At the r2SCAN level, Hf-site Ta in baddeleyite-type hafnium oxide (charge +1) (remark: such values missed their lab check, which had only other elements; the frozen core may make Hf's shifts 10 to 20% too large) shows an initial-state Hf 4f core-level shift ΔE_B with respect to the perfect crystal for the atom at 3.3 Å from the defect centre of 0.27 eV, a Hf 4f binding energy shift from the defect-free crystal in the initial-state approximation, for one atom 3.4 Å from the defect centre (lower value of 2 site types at this distance) of 0.18 eV, an initial-state Hf 4f core-level binding energy shift relative to the pristine crystal, averaged over 2 atoms at 3.4 Å from the defect center (higher value of 2 inequivalent site types at that distance) of 0.25 eV, an initial-state Hf 4f BE shift vs. the perfect crystal (avg. of 2 atoms, 3.5 Å from defect center) of 0.18 eV, an initial-state Hf 4f core-level shift ΔE_B with respect to the perfect crystal for the atom at 3.6 Å from the defect centre of 0.20 eV and an initial-state Hf 4f core-level shift ΔE_B with respect to the perfect crystal for the atom at 3.9 Å from the defect centre of 0.29 eV. At the a mean-field microkinetic model on r²SCAN+rVV10//rev-vdW-DF2 (worse than guessing on published processes) level, Mo3Si-on-Mo3Si(110) thermal ALD (Si-terminated starting surface, MoO2Cl2 pulse, then SiHCl3 pulse, then H2 pulse) (doses: 10 Pa for 2 s then 100 Pa for 10 s then 100 Pa for 10 s, with 5 s purges) (remark: this model missed its lab check; some by-products' volatility is assumed; saturation is unsure, as dense layers rebuild the surface; no growth of Mo3Si, with solid SiO2 favoured; that may be false, as this functional puts deposition too far uphill; not yet steady) shows a net Mo GPC at 100 °C of 0.012 atoms/nm² and a net Si GPC at 100 °C of 0.031 atoms/nm².